First-principles data

Q: What does ωB97M-V//ωB97X-D3(BJ) give for the gas-phase dissociation Ga(acac)3⁻ → Ga(acac)2⁻ (rearranged) + acac (acac: acetylacetonato) (remark: not checked against measurements)?
A: The reaction energy for dissociation at 0 K is 2.40 eV.

Task: estimate the ωB97M-V//ωB97X-D3(BJ) result for gas-phase elimination of an atomic hydrogen anion from TaH4⁻ to leave TaH3 (remark: not checked against measurements).
Answer: reaction energy for dissociation at 0 K 3.57 eV

Task: estimate the ωB97M-V//ωB97X-D3(BJ) result for gas-phase Ga-atom loss from the Ga(SiH3)⁺ cation to form SiH3⁺ (remark: not checked against measurements).
Answer: reaction energy for dissociation at 0 K 2.84 eV

Task: estimate the ωB97M-V//ωB97X-D3(BJ) result for the gas-phase dissociation Fe(C4H6)(CO)3⁻ (rearranged) → Fe(C4H6)(CO)2⁻ + CO (ligand: butadiene) (remark: not checked against measurements; the double hybrid and the other functionals disagree).
Answer: reaction energy for dissociation at 0 K 0.72 eV

Q: What does ωB97M-V//ωB97X-D3(BJ) give for the gas-phase dissociation Ir(MeCp)(CO)⁻ → Ir(CO)⁻ + MeCp (remark: not checked against measurements)?
A: The reaction energy for dissociation at 0 K is 3.75 eV.

Task: estimate the ωB97M-V//ωB97X-D3(BJ) result for gas-phase elimination of an atomic fluorine anion from SFCl⁻ to leave SCl (remark: not checked against measurements).
Answer: reaction energy for dissociation at 0 K 1.99 eV

Q: What does ωB97M-V//ωB97X-D3(BJ) give for gas-phase elimination of an atomic bromine anion from ScOBr⁻ to leave ScO (remark: not checked against measurements)?
A: The reaction energy for dissociation at 0 K is 2.21 eV.

Q: What does ωB97M-V//ωB97X-D3(BJ) give for the gas-phase dissociation GaMe2(hfac)⁺ → GaMe(hfac)⁺ + CH3 (hfac: hexafluoroacetylacetonato) (remark: not checked against measurements)?
A: The reaction energy for dissociation at 0 K is 0.66 eV.

Task: estimate the ωB97M-V//ωB97X-D3(BJ) result for the gas-phase dissociation Si(O)MeF⁻ → SiOF⁻ + CH3 (remark: not checked against measurements).
Answer: reaction energy for dissociation at 0 K 1.51 eV

Q: What does ωB97M-V//ωB97X-D3(BJ) give for the gas-phase dissociation Zn(iPr)2⁻ → Zn(iPr)⁻ + iPr (remark: not checked against measurements; the ion is at best metastable)?
A: The reaction energy for dissociation at 0 K is 1.33 eV.

Task: estimate the ωB97M-V//ωB97X-D3(BJ) result for the gas-phase dissociation WF2(OH)⁻ → WF2 + OH⁻ (remark: not checked against measurements; a ground state's spin is unsure).
Answer: reaction energy for dissociation at 0 K 3.55 eV

Q: What does ωB97M-V//ωB97X-D3(BJ) give for the gas-phase dissociation SbEtCl2⁻ → SbCl2⁻ + C2H5 (remark: not checked against measurements; a ground state's spin is unsure)?
A: The reaction energy for dissociation at 0 K is 2.11 eV.

Task: estimate the ωB97M-V//ωB97X-D3(BJ) result for the gas-phase dissociation tBu-amd⁺ (rearranged) → (CH3)3CNCNC(CH3)3⁺ + CH3 (parent molecule: the neutral radical of the N,N'-di-tert-butylacetamidinato ligand) (remark: not checked against measurements).
Answer: reaction energy for dissociation at 0 K 3.72 eV

Task: estimate the ωB97M-V//ωB97X-D3(BJ) result for bond cleavage in isolated Si(SiH3)F2⁻ giving SiF2 + SiH3⁻ (remark: not checked against measurements).
Answer: reaction energy for dissociation at 0 K 1.65 eV

Q: What does ωB97M-V//ωB97X-D3(BJ) give for the gas-phase dissociation W(CO)4(SMe2)⁺ → W(CO)3(SMe2) + CO⁺ (remark: not checked against measurements)?
A: The reaction energy for dissociation at 0 K is 9.16 eV.

Task: estimate the ωB97M-V//ωB97X-D3(BJ) result for the gas-phase dissociation Ph⁺ → C6H4⁺ (SMILES c1ccccc#1) + H (parent molecule: phenyl radical) (remark: not checked against measurements).
Answer: reaction energy for dissociation at 0 K 4.91 eV

Q: What does ωB97M-V//ωB97X-D3(BJ) give for the unimolecular decomposition of the free PH2(OH) cation to H + PH(OH)⁺ (remark: not checked against measurements)?
A: The reaction energy for dissociation at 0 K is 2.27 eV.

Q: What does ωB97M-V//ωB97X-D3(BJ) give for the gas-phase dissociation AlH(OEt)⁺ → AlH + OEt⁺ (rearranged) (remark: not checked against measurements)?
A: The reaction energy for dissociation at 0 K is 2.87 eV.

Task: estimate the ωB97M-V//ωB97X-D3(BJ) result for the gas-phase dissociation B(allyl)Cl2⁻ → BCl2 + allyl⁻ (remark: not checked against measurements).
Answer: reaction energy for dissociation at 0 K 3.77 eV

Task: estimate the ωB97M-V//ωB97X-D3(BJ) result for the gas-phase dissociation Ru(C2Me2)(CO)4⁺ → Ru(CO)4 + MeC≡CMe⁺ (C2Me2: 2-butyne) (remark: not checked against measurements).
Answer: reaction energy for dissociation at 0 K 3.33 eV

Q: What does ωB97M-V//ωB97X-D3(BJ) give for the gas-phase dissociation SH(OMe)⁺ → S(OMe)⁺ + H (remark: not checked against measurements)?
A: The reaction energy for dissociation at 0 K is 3.33 eV.

Q: What does ωB97M-V//ωB97X-D3(BJ) give for the gas-phase dissociation LaH2(OH)⁺ (rearranged) → LaH2 + OH⁺ (remark: not checked against measurements)?
A: The reaction energy for dissociation at 0 K is 12.26 eV.

Task: estimate the ωB97M-V//ωB97X-D3(BJ) result for bond cleavage in isolated TiCl(NH2)3⁻ giving TiCl(NH2)2 + NH2⁻ (remark: not checked against measurements).
Answer: reaction energy for dissociation at 0 K 3.72 eV

Task: estimate the ωB97M-V//ωB97X-D3(BJ) result for the unimolecular decomposition of the free BFBr cation to Br + BF⁺ (remark: not checked against measurements).
Answer: reaction energy for dissociation at 0 K 5.41 eV